Calculated properties

Compound; System; Theory; Remark; out-of-plane IR intensity per cell [km/mol]
hydroxylated α-cristobalite SiO2(101) (single silanols, 4.9 OH/nm²); band of the O-H stretch of hydrogen-bonded OH bonded to Hf and Si (one mode per cell) at the reacting site after the step O-HfCl3* + H2 → O-HfHCl2* + HCl (earlier: HfCl4 binds at O-H and loses Cl as HCl), 1.6 nm² supercell; r2SCAN+rVV10; "not checked against measurements; the product may have lower forms"; 0.6
pristine Ru(0001); "band of the rock of CH3 bonded to Si (mixed with the rock of CH3 bonded to Ru and Si; one mode per cell) at the reacting site after the step SiHMe3 → SiMe3* + H*, 1.0 nm² supercell"; rev-vdW-DF2; "not checked against measurements; the product may have lower forms"; 3.0